crystal, space group, case, functional, remark, result
BaMnFeAs2, I-4m2, -, GGA-PBEsol, doubtful, density of states within about 0.4 eV of the Fermi level 0.772 states/eV per atom; spin polarisation near the Fermi level 16.91 %; largest spin moment on one atom 2.747 μB
trirutile Ta2VO6, -, "Ru(V), 1 out of 4", GW (G0W0 from r²SCAN), not the ground state, calculated widest gap near the Fermi level 0.765 eV; calculated gap between filled and empty levels 0.765 eV
lithium superoxide(001) surface, "Pbca, no. 61", slab thickness = 7.4 Å, r²SCAN, -, surface energy 0.40 J/m²
InGa4NAs4(010) surface, "Cm, no. 8", slab thickness = 3.9 Å, GGA-PBEsol, -, electron affinity 3.52 eV
Zr2TiIn, "P4/mmm, no. 123", "Vac(In)^{×}, pure-element reservoirs, 32-atom supercell", SevenNet-0 (machine-learned potential), -, formation energy 2.70 eV
Ba2Rh, "P4_2/mnm, no. 136", -, GGA-PBEsol, -, formation energy -0.11 eV per atom
Fe3Pd2Pt2Ni2, "Cm, no. 8", -, optB88-vdW, -, density of states within about 0.4 eV of the Fermi level 0.910 states/eV per atom; spin polarisation near the Fermi level -51.07 %; largest spin moment on one atom 3.122 μB
Co2AlSi(110) surface, "P4/mmm, no. 123", slab thickness = 3.8 Å, SCAN+rVV10, doubtful: it includes the strain energy of another functional's geometry, surface energy 2.22 J/m²
UBiTe, "P4/nmm, no. 129", -, vdW-DF2, -, density of states within about 0.2 eV of the Fermi level 1.156 states/eV per atom; spin polarisation near the Fermi level 80.09 %; largest spin moment on one atom 2.608 μB
La5As4Bi, "R-3m, no. 166", -, vdW-DF2, -, density of states within about 0.4 eV of the Fermi level 0.203 states/eV per atom
TbIr2B2, Fddd, "(010) surface, 4.6 Å film", GGA-PBEsol, -, density of states within about 0.2 eV of the Fermi level 1.938 states/eV per atom; spin polarisation near the Fermi level -67.58 %; largest spin moment on one atom 5.732 μB
cubic antiperovskite Fe3ZnC, -, "Au(Zn), 1 out of 8", HSE, "doubtful: the cells may differ in a second way, such as a distortion that only some of them made, so their differences needn't come from the stated change", substitution energy -1.66 eV